Hf2V3Pt (space group R-3m) / TM / density of states within about 0.4 eV of the Fermi level 0.850 states/eV per atom
Fe3Co5Pd2 (space group P3m1) / EAM (force field) / elastic constant C44 45.59 GPa / Poisson's ratio (Hill average) 0.360
ScGeTe3, I substituting for Te (next to 3 Ge and 3 Sc) in a sheet, 1 in 12 / PET-OMAD-S (machine-learned potential) / substitution energy -0.8 eV
Zr4CoPt (space group P4/mcc) / EAM (force field) (remark: without LO-TO splitting) / top optical phonon 251 cm⁻¹
(100) TiAl3N4 surface (space group I4/mmm), 10.3 Å thin film / optB88-vdW / work function 2.5 eV
(11-20) La6Co2Ni surface (space group P-31m), 10.3 Å thin film / DFT (PBEsol) / surface energy 0.9 J/m²
Y2PtNiC (space group P4/mmm) / DFT (PBEsol) / density of states within about 0.4 eV of the Fermi level 0.496 states/eV per atom
MoCo3Si5 (space group I-4m2), substitutional iridium on the cobalt site (next to 8 Si), 1 out of 12 / DFT-LDA / density of states within about 0.4 eV of the Fermi level 0.300 states/eV per atom
A15 Ta3Au (space group Pm-3n), Na substituting for Au, 1 in 8 / HSE06 hybrid DFT (remark: doubtful: it includes the strain energy of another functional's geometry) / substitution energy 4.1 eV
BaCaRuAlO6 (space group F-43m) / DFT (PBEsol) (remark: not the ground state) / net moment 0.3 μB per atom
YScPt2 (space group Fm-3m) / r2SCAN meta-GGA / volume 19 Å³ per atom
TaNbW4 (space group P-3m1), Ti substituting for Ta, 1 in 6 / DFT (PBEsol) / substitution energy 0.0 eV
(001) VSnS4 surface (space group P2_1/c), 6.2 Å thin film / PET-OMat-S (machine-learned potential) / surface energy 0.1 J/m²
TiSi2-type RuAl2, substitutional iron on the aluminum site, 1 out of 32 / HSE06 hybrid DFT / substitution energy 1.7 eV
ScAu4Zn3 (space group P4/mmm), neutral missing gold atom, 32-atom supercell, referenced to the pure elements / PET-OMAD-S (machine-learned potential) / defect formation energy 0.9 eV
TiTaAlC (space group P-6m2), neutral Ta-on-Al antisite (next to 6 Al and 6 Ta), 32-atom cell, from the pure elements / r2SCAN meta-GGA / defect formation energy 1.4 eV
(010) ordered In0.25Al0.75P0.5As0.5 surface (space group Cm), 4.0 Å thin film / DFT (PBEsol) / electron affinity 3.8 eV
Li6TaNbO8 (space group P-1) / DFT (PBEsol) / mean electron mass 1.02 electron masses
CoNi3Ge4 (space group Pm), neutral missing nickel atom (site 1 of 3), 32-atom supercell / DFT (PBEsol) / density of states within about 0.4 eV of the Fermi level 0.372 states/eV per atom
Ti8Al2C3N3 (space group P3m1) / PET-OMat-S (machine-learned potential) / shear modulus (Hill average) 128.7 GPa / Young's modulus (Hill average) 311.2 GPa / elastic constant C11 357.2 GPa / elastic constant C12 93.02 GPa / elastic constant C13 92.68 GPa / elastic constant C33 332.5 GPa
Mn2Hg5, (100) film, about 10 Å thick, with Ag for the outermost Hg / HSE06 hybrid DFT / calculated band gap 0.0 eV
delta-elemental chromium, substitutional manganese dopant (14-fold site), 1 out of 32 / r2SCAN meta-GGA / density of states within about 0.4 eV of the Fermi level 0.753 states/eV per atom
Sn6Se3S2 (space group C2/m) / PET-OMAD-S (machine-learned potential) / bulk modulus 43 GPa
SrYZn2Ga2 (space group C2/m), substitutional tantalum on the strontium site, 1 out of 4 / r2SCAN meta-GGA / substitution energy 3.3 eV